Computed values

We ran ωB97M-V//ωB97X-D3(BJ) on the gas-phase dissociative ionization e⁻ + Si(O)Me2 → SiMe2 + O⁺ + 2 e⁻ (remark: not checked against measurements) and found that its thermochemical threshold energy at 0 K is 20.31 eV.
We ran CCSD(T)//ωB97X-D3(BJ) on the Lu⁺ + Cl + 2e⁻ channel of gas-phase LuCl electron ionization (remark: not checked against measurements) and found that its thermochemical threshold energy at 0 K is 10.86 eV.
When the gas-phase dissociative ionization e⁻ + EtPO3H2 → CH3CH2P(O)OH⁺ + OH + 2 e⁻ (parent molecule: ethylphosphonic acid) is calculated with PBE0-D3(BJ)//ωB97X-D3(BJ) (remark: not checked against measurements), the thermochemical threshold energy at 0 K is 12.34 eV.
We ran B2GP-PLYP-D3(BJ)//ωB97X-D3(BJ) on the gas-phase dissociative electron attachment e⁻ + RhCp(CO)(OH2) → Rh(CO)(OH2) + Cp⁻ (remark: not checked against measurements) and found that its thermochemical threshold energy at 0 K is 1.20 eV.
When the gas-phase dissociative ionization e⁻ + CoMe(CO) → Co(CO) + CH3⁺ + 2 e⁻ is calculated with CCSD(T)//ωB97X-D3(BJ) (remark: not checked against measurements), the thermochemical threshold energy at 0 K is 12.62 eV.
We ran B2GP-PLYP-D3(BJ)//ωB97X-D3(BJ) on e + ReO₂Cl → O + ReOCl+ + 2e (dissociative ionization, gas phase) (remark: not checked against measurements) and found that its thermochemical threshold energy at 0 K is 16.08 eV.
When e + SbHBr₂ → H + SbBr₂+ + 2e (dissociative ionization, gas phase) is calculated with PBE0-D3(BJ)//ωB97X-D3(BJ) (remark: not checked against measurements), the thermochemical threshold energy at 0 K is 10.57 eV.
When the gas-phase dissociative ionization e⁻ + AcOnBu → nBu⁺ (rearranged) + OAc + 2 e⁻ (parent molecule: butyl acetate) is calculated with PBE0-D3(BJ)//ωB97X-D3(BJ), the thermochemical threshold energy at 0 K is 10.62 eV.